DFT results

compound, system, method, reactant Ca-N distance to the leaving group [Å], overall Wiberg-Mayer bond order between the leaving ligand and the rest of the complex, net charge on the dissociating ligand in the undissociated reactant from Bader analysis [e], electronic bond dissociation energy without fragment relaxation [kJ/mol]
the gas-phase reaction Ca(iPr-fmd)2 → Ca(iPr-fmd) + iPr-fmd, "iPr-fmd: N,N'-diisopropylformamidinato", PBE0-D3(BJ), 2.326, 0.38, -0.80, 442